DFT results

According to dielectric-dependent PBE0, amorphous La0.8Zr0.2O1.6 on 4H-SiC (remark: a learned potential made the glass) has a calculated Eg of the dielectric of 5.47 eV.
At the dielectric-dependent PBE0 level, Al0.8Si0.2O0.97N0.42 in contact with GaN (remark: a learned potential made the glass) shows a calculated Eg of the dielectric of 5.90 eV.
At the dielectric-dependent PBE0 level, Al0.9La0.1O1.5 in contact with 4H-SiC (remark: a learned potential made the glass) shows a calculated Eg of the dielectric of 7.07 eV.
According to dielectric-dependent PBE0, Ta2O5 in contact with GaN (remark: a learned potential made the glass) has a calculated Eg of the dielectric of 5.68 eV.